PET-OMat-S (machine-learned potential) predicts that RhCu (P-6m2) has a min. optical phonon freq. at Γ (imag. as negative) of 105.5 cm-1.